crystal  symmetry  system  theory  mean nearest-neighbor separation [angstrom]  minimum first-shell distance around C [angstrom]  maximum first-shell C–neighbour separation r_max [angstrom]
COTe  R3m  +2% strain along the [11-20] axis, no transverse cell relaxation  HSE06+D3  1.413  1.156  1.156